First-principles data

Formula & Space group & Case & Method & Remark & Result \\
\hline
Rh(CH$_2$CHCH$_2$)$_3$ on Si-terminated RhSi(011) (MnP prototype, axes b < a < c) & - & - & detailed balance with unit sticking on optB88-vdW//rev-vdW-DF2 & the same calculation in rev-vdW-DF2 missed its lab check on binding energies & log10 of the desorption rate constant in s⁻¹ (200 °C) 3.2; log10 of the desorption rate constant in s⁻¹ (300 °C) 5.8; log10 of the desorption rate constant in s⁻¹ (400 °C) 7.6 \\
reaction Al(C2H5)(EtCp)* → Al(EtCp)* + C2H5* on Al/Ir-terminated IrAl(110) & - & - & r²SCAN+rVV10//rev-vdW-DF2 & this method puts whole depositions too far uphill & reaction energy (each species adsorbed separately) 0.33 eV \\
W(110) with 8.0 F per nm² on its terrace & - & etch step *WOF + *F → WOF2(g) (the W is an adatom, and takes F from the terrace), 1.13 nm² cell & rev-vdW-DF2//r²SCAN+rVV10 & not checked against measurements & reaction energy (to the adsorbed product in its lowest form found) 0.08 eV \\
O vacancy in the vicinity of the a-InGaZn$_4$O$_7$/a-HfO$_2$ interface & - & at a depth of 0.6 Å in amorphous InGaZn$_4$O$_7$ from interface 1, with 1 Ga, 1 Hf and 1 Zn nearest neighbors & DFT-r2SCAN & one site in one model; one charge is only metastable; the glass itself may hold the carrier; not converged with the cell's size; the same calculation in HSE06 missed its lab check & transition level above valence band of amorphous InGaZn4O7 (+1/0) 1.64 eV \\
amorphous Si3N4 with 4.3 NH2 and 4.3 NH per nm² & - & WCl5 adsorbed, 1.16 nm² cell & HSE06-D3(BJ)//r²SCAN+rVV10 & not checked against measurements; includes a surface proton's move; one patch of a glass that a learned potential made; the slab has a lower form & molecular adsorption energy (negative if bound) -2.61 eV \\
Si(001)-(2×1):H with one C atom in the nearest like top-layer position not directly bonded to the reaction site, which is itself not part of the H coverage & - & reaction B2H6(g) → BH3* + BH3(g) (dissociative adsorption) at the two atoms of one dimer (bare Si and bare Si), 2.36 nm² supercell & HSE06-D3(BJ)//r²SCAN+rVV10 & not checked against measurements & adsorption energy before reaction (negative if bound) -0.36 eV; reaction energy (from the separated reactants to the separated products) -0.11 eV \\
amorphous Ga-Zn-O with Ga:Zn = 1:5 & - & O vacancy (charge +1; the missing O was bonded to 4 Zn; nearest metals Zn at 2.0 Å, Zn at 2.0 Å, Zn at 2.1 Å, Zn at 2.2 Å and Zn at 2.8 Å) & LAK on r²SCAN geometries & not checked against measurements; a learned potential made the glass; it may ionize in a larger cell; this form is never the stable one in HSE06 & standard deviation of the whole ESR pattern from In, Ga and H hyperfine splittings 2.4 mT; standard deviation of the whole ESR pattern from In, Ga and H hyperfine splittings (without the nucleus that adds most) 1.0 mT; participation ratio of the spin (as a share of a cell of about 150 atoms) 0.147 \\
free-standing HfO$_2$ slab (parent phase: monoclinic P21/c, orientation: ($\bar{1}$11), cation layers: 6) & - & bare, doped with 1 Zr for Hf per 44 Å² cell, dopants in the second cation layer & PBEsol on r²SCAN+rVV10 geometries & not checked against measurements & solution energy (taking up monoclinic ZrO2 and giving off monoclinic HfO2) 0.000 eV per Zr; change on doping in the vacuum-level step (face near the dopants minus far face) -0.03 eV \\
Al(iPr-amd)(CH3)2 adsorbed on Al/Ni-terminated NiAl(110) & - & iPr-amd: N,N'-diisopropylacetamidinate & detailed balance with unit sticking on rev-vdW-DF2 & this method missed its lab check on binding energies & log10 of the desorption rate constant in s⁻¹ (200 °C) 10.2; log10 of the desorption rate constant in s⁻¹ (300 °C) 11.6; log10 of the desorption rate constant in s⁻¹ (400 °C) 12.5 \\
Mn_Mo-V_Se defect pair in a free-standing 2H-MoSe$_2$ monolayer & - & - & dielectric-dependent range-separated hybrid r²SCAN & - & most stable charge with Fermi level in mid gap 0.00 e; highest stable charge 1 e; lowest stable charge -1 e \\
Al_ad on free-standing ML InSe & - & - & r²SCAN+rVV10 & depends on the cell's size; the same atoms are lower as another defect; not checked against measurements & formation energy when neutral (from fcc Al) 2.46 eV \\
polar orthorhombic (Pca21) HfO2 with Al on 3.12% of the cation sites and Ta on 3.12% of the cation sites & - & stress-free, one quasi-random Hf30AlTaO64 cell, uniform polarization reversal through the tetragonal structure & DFT (LDA) & not checked against measurements; the tetragonal structure is distorted & switching barrier 68.9 meV per formula unit; energy of the reversed state relative to the start, with the dopants left in place -0.2 meV per formula unit; spontaneous polarization (half the charge switched along c) 55.1 μC/cm² \\
gaseous WF3(OH)⁻ & - & doublet, anion of: trifluoro(hydroxo)tungsten & ωB97M-V//ωB97X-D3(BJ) & - & electronic energy of the quartet relative to the doublet 0.29 eV \\
surface step CHC(O)O* + O* → CC(O)O* + OH* on the (211) face of iridium & - & - & harmonic transition-state theory on rev-vdW-DF2 & this method missed its lab check on barriers & log10 of the forward rate constant in s⁻¹ (200 °C, per site at unit coverages) -3.8; log10 of the forward rate constant in s⁻¹ (300 °C, per site at unit coverages) -0.9; log10 of the forward rate constant in s⁻¹ (400 °C, per site at unit coverages) 1.1; log10 of the backward rate constant in s⁻¹ (300 °C, per site at unit coverages) -3.2 \\
gas-phase dissociative ionization e⁻ + HfF4(SMe2) → HfF3(SMe2)⁺ + F + 2 e⁻ & - & - & B2GP-PLYP-D3(BJ)//ωB97X-D3(BJ) & not checked against measurements & thermochemical threshold energy at 0 K 12.65 eV \\
amorphous SiO$_2$ with 4.1×10¹⁴ OH/cm² & - & reaction O-H* + MoCp2H2 → O-MoH(C5H5)2* + H2 (MoCp2H2 = bis(cyclopentadienyl)dihydridomolybdenum) at a full inhibitor layer of bis(dimethylamino)dimethylsilane (bound by SiMe2(NMe2)2 + H* → SiC4H12N* + C2H7N; 2.1 per nm²), less one molecule per cell,, 1.45 nm² surface unit cell, gas-phase pressure of 10 Pa & transition-state theory on optB88-vdW//r²SCAN+rVV10 & not checked against measurements; a spectator ligand has slipped on or left its metal; includes a rearrangement of the surface; one patch of a glass that a learned potential made; the reference layer relaxed to a lower form; the slab has a lower form; with estimated vibrations & Arrhenius activation energy of the reaction from the adsorbed state (250 °C) 2.52 eV; log10 of the rate constant of the reaction from the adsorbed state in s⁻¹ (250 °C) -11.6; log10 of the reverse rate constant in s⁻¹ (250 °C) -10.0; log10 of the reaction probability per collision (250 °C) -19.8 \\
Si(110) with adsorbed H covering the rest of the surface & - & band of the Si-Si stretch of SiH3 bonded to Si (mixed with the motion of the slab's own bonds; Si-Si stretch of SiH2 bonded to two Si; one mode per cell) at the reacting site before the step Si2H5* → SiH* + SiH4(g) (at two bonded surface atoms (Si-Si2H5 and Si-H)), 1.3 nm² surface cell & rev-vdW-DF2 & not checked against measurements; less sure, as it couples to atoms that were held & infrared intensity (per cell, field normal to the surface) 0.3 km/mol \\
an O vacancy holding one H in amorphous Ga-Zn oxide (Ga:Zn = 2:1) & - & charge -1, with H bonded to Ga at 1.58 Å, Zn at 1.90 Å, and 2.49 Å from the nearest O & DFT-r2SCAN & a learned potential made the glass; this method's wavenumbers just missed their lab check & highest harmonic wavenumber of H 1827 cm-1; Bader charge of H -0.45 e \\
a-In–Ga–Zn–O with cation ratio In:Ga:Zn = 4:1:1 & - & Zn atom (neighbours O at 1.96, 2.04 and 2.04 Å; H at 1.75 Å; nearest metal In at 3.01 Å; 1.75 Å from the defect) at an O vacancy holding two H (charge 0; as two H on metals; the missing O was bonded to 2 In, 1 Ga and 1 Zn; nearest metals Ga at 2.0 Å, In at 2.4 Å, Zn at 2.4 Å, In at 2.5 Å and In at 3.2 Å) & LAK ΔSCF on r²SCAN geometries & not checked against measurements; a learned potential made the glass & core-level Zn 2p binding-energy shift (relative to its element's mean in the defect-free film) 0.37 eV \\
gaseous MoFCl5 & - & name: pentachlorofluoromolybdenum & binary-encounter-Bethe (BEB) theory on Hartree-Fock orbitals with an ωB97M-V threshold & not checked against measurements; Hartree-Fock's electronic state may differ from DFT's & electron-impact ionization rate coefficient (Maxwellian electrons, kT = 2 eV) 2e-16 m³/s; electron-impact ionization rate coefficient (Maxwellian electrons, kT = 3 eV) 2.3e-15 m³/s; electron-impact ionization rate coefficient (Maxwellian electrons, kT = 5 eV) 1.9e-14 m³/s; electron-impact ionization rate coefficient (Maxwellian electrons, kT = 10 eV) 1.1e-13 m³/s \\
gas-phase dissociative ionization e⁻ + RuCp(SiH3)(CO)2 → RuCp(SiH3)(CO)⁺ + CO + 2 e⁻ & - & - & B2GP-PLYP-D3(BJ)//ωB97X-D3(BJ) & not checked against measurements & thermochemical threshold energy at 0 K 9.41 eV \\
reaction MoH2Cp2* → MoHCp2* + H* on Mo(321) & - & - & r²SCAN+rVV10//rev-vdW-DF2 & the same calculation in rev-vdW-DF2 missed its lab check; the barrier may be too low, as DFT didn't follow the whole path; it probably has a faster way to split & activation barrier from the adsorbed reactant 0.06 eV; energy of the transition state relative to the gas-phase reactant -5.00 eV \\
rutile stannic oxide & P4$_2$/mnm & As$_{\mathrm{Sn}}$ defect, direction-averaged, defect charge +1, carrier-phonon scattering not included & PBEsol (partly with r²SCAN force constants) + T-matrix and Boltzmann transport & the same calculation in r2SCAN missed its lab check on dopants that give free carriers; the defect's scattering is probably a little low & lattice thermal conductivity at 300 K (1e17 defects/cm³) 38.4 W/(m K); lattice thermal conductivity at 300 K (1e18 defects/cm³) 38.3 W/(m K); lattice thermal conductivity at 300 K (1e19 defects/cm³) 37.7 W/(m K); lattice thermal conductivity at 300 K (1e20 defects/cm³) 33.0 W/(m K); lattice thermal conductivity at 300 K (1e21 defects/cm³) 19.7 W/(m K) \\
SnCl$_4$⁻ + NH$_3$⁺ ion-pair channel of gas-phase SnCl$_4$(NH$_3$) under electron impact & - & - & ωB97M-V//ωB97X-D3(BJ) & not checked against measurements & thermochemical threshold energy at 0 K 8.30 eV \\
amorphous TiO$_2$ with 4.1×10¹⁴ OH/cm² & - & reaction Ru(tmm)(CO)3 → Ru(tmm)(CO)2* + CO (Ru(tmm)(CO)3 = tricarbonyl(trimethylenemethane)ruthenium) at a full inhibitor layer of acetylacetone (enol) (bound by Hacac + OH* → C5H7O2* + H2O; 2.0 per nm²), less one molecule per cell,, 1.46 nm² surface unit cell, gas-phase pressure of 10 Pa & transition-state theory on optB88-vdW//r²SCAN+rVV10 & not checked against measurements; from a constrained structure, not a true saddle; one patch of a glass that a learned potential made; with estimated vibrations & log10 of the net rate per site in s⁻¹, ignoring competing reactions (150 °C) -12.0; log10 of the net rate per site in s⁻¹, ignoring competing reactions (250 °C) -9.9; log10 of the net rate per site in s⁻¹, ignoring competing reactions (350 °C) -8.4 \\
interstitial Zn atom in organosilicate glass (SiCOH) with 25% CH$_2$ bridges & - & charge q = +2, E$_F$ − E$_{VBM}$ = E$_g$/2, mean of the per-cell minimum-energy sites & DD-PBE0 on r²SCAN geometries & not checked against measurements; the glass is a bond-switching model & solution energy (against a free Zn atom) 1.89 eV \\
extra Sn atom in amorphous SiOₓ with x = 1.5 & - & charge q = +2, E$_F$ − E$_{VBM}$ = E$_g$/2, mean of the per-cell minimum-energy sites & HSE06 on r²SCAN geometries & not checked against measurements; the glass is a bond-switching model & solution energy (against a free Sn atom) 1.22 eV \\
Al$_{0.67}$Sc$_{0.33}$N (wurtzite), Y content 4.17% of cation sites & - & single-domain, fully relaxed Al$_{30}$Sc$_{16}$Y$_2$N$_{48}$ supercell, one special quasi-random structure & DFT (LDA) & not checked against measurements & elastic constant C11 297 GPa; elastic constant C12 160 GPa; elastic constant C13 140 GPa; elastic constant C33 175 GPa; elastic constant C44 101 GPa \\
monoclinic hafnium dioxide & - & La$_{\mathrm{Hf}}$ defect, charge +1, spin 1, about C1 symmetry, nucleus: Hf with 7 O at 2.02 to 2.45 Å, 2.05 Å from the atom with the most spin & DFT-HSE06 & a lower, rearranged state exists; the isotropic part lacks core polarization & isotropic ¹⁷⁷Hf hyperfine coupling a -11.5 MHz; axial ¹⁷⁷Hf hyperfine coupling b (A∥ = a + 2b) -0.50 MHz \\
electron-impact cracking of WCl$_2$Br gas to WClBr⁺ + Cl + 2e⁻ & - & - & ωB97M-V//ωB97X-D3(BJ) & not checked against measurements & thermochemical threshold energy at 0 K 12.43 eV \\
HNMe2 adsorbed on diamond(100)-(2×1), with one H on each dimer atom & - & coverage 0.99 per nm², intact & r²SCAN+rVV10 & not checked against measurements & adsorption energy (negative if bound) -0.30 eV \\
an isolated pair of neutral V and Cr atoms & - & lowest electronic state found, head-on collision, by centre-of-mass energy & scalar-relativistic ωB97M-V & not checked against measurements & distance of closest approach (at 1 eV) 1.544 Å; distance of closest approach (at 3 eV) 1.401 Å; distance of closest approach (at 10 eV) 1.241 Å; distance of closest approach (at 30 eV) 1.080 Å; distance of closest approach (at 100 eV) 0.873 Å; distance of closest approach (at 300 eV) 0.688 Å \\